First-principles data

r2SCAN+rVV10 gives ZrS4Cl6 (space group P-1) a CBM effective mass of 17.00 m₀.
r²SCAN gives Ga6Cr2Ti3 (space group Pmmn) a 4p orbital population per Ga atom (occupied states) of 2.3 and an occupied Ga 4p band center relative to the Fermi level of -3.46 eV.
HSE predicts that Ag6CaF8 (space group R-3) has a calculated energy band gap of 2.47 eV.
r2SCAN+rVV10 gives C28H28Br2N2O12 (space group P-1) an electron density-of-states effective mass of 10 m₀, an effective conduction band density of states (300 K) of 8e+20 per cm³, an energy distance from the lowest conduction band to the next of 1.17 eV, a hole effective mass of 4.8 m₀, an effective hole mass for density of states calculations of 5.5 m₀ and a N_v at room temperature of 3.3e+20 per cm³.